First-principles data

| Crystal | Functional | Stretched N-H bond length in the TS geometry (bond breaking) [angstrom] | TS N···H distance (bond formation) [angstrom] | Imaginary frequency of the transition state (magnitude, rigid slab) [1/cm] | net charge on the adsorbate at the saddle point (Bader partitioning) [e] | ZPE correction to E_a,fwd [eV] |
|---|---|---|---|---|---|---|
| the reaction Mo(N(CH3)2)4(NH2)* → Mo(HN(CH3)2)(N(CH3)2)3(NH)* on Mo/N-terminated β-Mo2N(001) | rev-vdW-DF2 | 1.28 | 1.38 | 1437 | -1.20 | -0.13 |